1. α-gallium(III) oxide, N_O, q = -1: HSE distance between N and its 2 nearest Ga neighbours 1.88 angstrom, k_stretch(N–Ga) for the 2 nearest Ga atoms 12.1 eV/Å², nitrogen–gallium separation for the 3rd to 4th closest neighbouring gallium atoms 1.97 angstrom, k_stretch(N–Ga) for the 3rd–4th nearest Ga 7.2 eV/Å²
2. zinc-blende gallium phosphide, N_P, neutral charge state: GGA-PBEsol distance between N and its 4 nearest Ga neighbours 2.07 angstrom, k_stretch(N–Ga) for the 4 nearest Ga atoms 4.4 eV/Å²